First-principles data

DD-RSH-CAM, as a correction to r2SCAN gives a (01-15)-oriented MgBa2B6O12 surface in R-3 an electron affinity (EA) from the DD-RSH-CAM hybrid functional of -0.24 eV. DD-RSH-CAM, as a correction to r2SCAN gives a (010)-oriented SrBa2B3O3N3 surface in Cc (remark: a learned potential puts a cut that couldn't be used 0.10 J/m² lower) an electron affinity (EA) from the DD-RSH-CAM hybrid functional of -1.83 eV and an ionisation potential of the most stable crystal face calculated with DD-RSH-CAM of 3.41 eV. DD-RSH-CAM, as a correction to r2SCAN gives a (0001)-oriented SnBa2B6O12 surface in R-3 an electron affinity (EA) from the DD-RSH-CAM hybrid functional of 0.00 eV.